{"compound": "ZnNi2O4 spinel", "system": "no spin", "method": "PBE", "a [Å]": 8.279, "mass density [g cm⁻³]": 5.777, "⟨dNN⟩ [Å]": 1.966}